Simulation summary

According to DFT-r2SCAN, La2VNiO6 in R-3 (+0.5% biaxial strain in the (0001) plane) (remark: not the ground state) has a computed bandgap of 0.62 eV.
At the HSE06+D3(BJ) level, C₄S₆ in P2₁/c shows a computed bandgap of 2.32 eV.